Simulation summary

At the SOGGA11 level, Li2RuO3 [Immm] shows a density of states within about 0.4 eV of the Fermi level of 0.516 states/eV per atom, a spin polarisation near the Fermi level of -7.78 % and a largest spin moment on one atom of 0.757 μB.

At the EV93 level, MnFe8Pt2Pd [Amm2] (remark: not the ground state; doubtful: the cells may differ in a second way, such as a distortion that only some of them made, so their differences needn't come from the stated change) shows a density of states within about 0.4 eV of the Fermi level of 0.919 states/eV per atom.

According to optB86b-vdW, YLuCr2O8 [I-4m2] (no spin) has a density of states within about 0.4 eV of the Fermi level of 0.787 states/eV per atom.

According to r²SCAN+D3(BJ), V2Re2Se5Te3 [P3m1] has a density of states within about 0.4 eV of the Fermi level of 0.523 states/eV per atom and a spin polarisation near the Fermi level of 32.15 %.

According to sX-LDA, Zr4S2Se5Te [P3m1] ((0001)-plane biaxial strain: +1.5%) (remark: doubtful) has a density of states within about 0.4 eV of the Fermi level of 0.180 states/eV per atom.

According to HSE06, Ca8Pd5AuZn2 [Fmm2] (Fmm2 ordered phase, 50% dissimilar pairs) has a density of states within about 0.4 eV of the Fermi level of 0.386 states/eV per atom.

At the r2SCAN level, V3WTi2C6 [P-3m1] (on the lattice of Ta3WTi2C6) shows a density of states within about 0.4 eV of the Fermi level of 0.507 states/eV per atom.

According to r2SCAN, NbAs2 [Pa-3] has a density of states within about 0.4 eV of the Fermi level of 1.229 states/eV per atom and an energy relative to the C2/m structure of 697.0 meV/atom.

At the LDA level, Ti2Rh2Co2ZnAl [P-4m2] shows a density of states within about 0.4 eV of the Fermi level of 0.626 states/eV per atom.

According to HSE06, Mo10B4AsP [I422] (uniaxially strained by +2% along [100]) has a density of states within about 0.4 eV of the Fermi level of 0.540 states/eV per atom, an energy relative to the unstrained cell of 5.115 meV/atom and a uniaxial stress, positive in tension of 6.214 GPa.

At the r2SCAN level, TaNb2Ni2Al7 [Cm] (under 8 GPa) shows a density of states within about 0.4 eV of the Fermi level of 0.541 states/eV per atom.

At the LDA level, TiFe2In [P4/mmm] (90° spin spiral) shows a density of states within about 0.4 eV of the Fermi level of 1.226 states/eV per atom and a largest spin moment on one atom of 0.367 μB.

At the HSE06 level, V4MoGe3 [I4/mcm] shows a density of states within about 0.4 eV of the Fermi level of 0.448 states/eV per atom.

According to optB86b-vdW, Cr5B3 [I4/mcm] has a density of states within about 0.4 eV of the Fermi level of 0.826 states/eV per atom.

At the PBEsol level, Cd6SnS3Se4 [Cm] ((001)-plane biaxial strain: -2%) shows a density of states within about 0.4 eV of the Fermi level of 0.082 states/eV per atom, an energy relative to the unstrained cell of 6.934 meV/atom and a mean in-plane stress, positive in tension of -2.456 GPa.

According to r²SCAN+D3(BJ), Sn4S4SeTe3 [P3m1] ((0001)-plane biaxial strain: -1%) has a density of states within about 0.4 eV of the Fermi level of 0.257 states/eV per atom, an energy relative to the unstrained cell of 1.899 meV/atom and a mean in-plane stress, positive in tension of -1.087 GPa.

At the WC level, Pd2AuTl [P4_2/mmc] (under 2 GPa) shows a density of states within about 0.4 eV of the Fermi level of 0.371 states/eV per atom.

At the r2SCAN level, Co8Fe4AlSi3 [Pm-3m] (+3% biaxial (001) strain at constant perpendicular cell length) shows a density of states within about 0.4 eV of the Fermi level of 0.212 states/eV per atom, a spin polarisation near the Fermi level of 54.22 % and a largest spin moment on one atom of 3.084 μB.

According to HSE06, ZrTi2Pd5 [P4/mmm] has a density of states within about 0.4 eV of the Fermi level of 0.470 states/eV per atom.

At the PBEsol level, Ag2Sn2SiGeSe8 [C2] ((010)-plane biaxial strain: -3%) shows a density of states within about 0.4 eV of the Fermi level of 0.361 states/eV per atom, an energy relative to the unstrained cell of 2.112 meV/atom and a mean in-plane stress, positive in tension of -0.430 GPa.

According to optPBE-vdW, TiAl3Cu12 [Fmm2] has a density of states within about 0.4 eV of the Fermi level of 0.320 states/eV per atom.

According to r2SCAN, RhAgP2O8 [C2/m] (remark: doubtful) has a density of states within about 0.4 eV of the Fermi level of 0.427 states/eV per atom.

At the LDA level, Cu4Ag2Al9 [C2] shows a density of states within about 0.4 eV of the Fermi level of 0.316 states/eV per atom.

According to HSE06, Fe3CoNi8 [Cmmm] ((001)-plane biaxial strain: +1.5%) has a density of states within about 0.4 eV of the Fermi level of 0.211 states/eV per atom, a spin polarisation near the Fermi level of 1.91 %, a largest spin moment on one atom of 3.479 μB, an energy relative to the unstrained cell of 3.445 meV/atom and a mean in-plane stress, positive in tension of 3.326 GPa.

According to r2SCAN, Ta3AgAu [Fmm2] (Fmm2 ordering) has a density of states within about 0.4 eV of the Fermi level of 0.558 states/eV per atom and an energy relative to the I4mm order of -2.211 meV/atom.

According to rev-vdW-DF2, Si5Ge6C [Pm] (at 6 GPa) has a density of states within about 0.4 eV of the Fermi level of 0.075 states/eV per atom.

At the rMS-RPBEl level, Mn2Pt10AsP [I4/mmm] (in the ferromagnetic phase) shows a density of states within about 0.4 eV of the Fermi level of 0.471 states/eV per atom, a spin polarisation near the Fermi level of 30.61 % and a largest spin moment on one atom of 4.112 μB.

According to v2-sregTM, Pd5AuCu8 [Amm2] (under 2.5 GPa) has a density of states within about 0.4 eV of the Fermi level of 0.410 states/eV per atom.

According to PBEsol, MnBeSeTe [P3m1] has a density of states within about 0.4 eV of the Fermi level of 0.531 states/eV per atom, a spin polarisation near the Fermi level of -68.25 % and a largest spin moment on one atom of 4.227 μB.

At the r2SCAN level, Cr4ZrSe8 [P-3m1] (in the ferromagnetic phase) shows a density of states within about 0.4 eV of the Fermi level of 0.301 states/eV per atom, a spin polarisation near the Fermi level of 55.25 % and a largest spin moment on one atom of 2.808 μB.

According to SCAN, tetragonal YBa2Cu3O6 [P4/mmm] (remark: doubtful) has a density of states within about 0.4 eV of the Fermi level of 0.353 states/eV per atom.

According to PBEsol, NbMoSiC3 [P3m1] (P3m1 ordered phase, 14% dissimilar pairs) has a density of states within about 0.4 eV of the Fermi level of 0.358 states/eV per atom.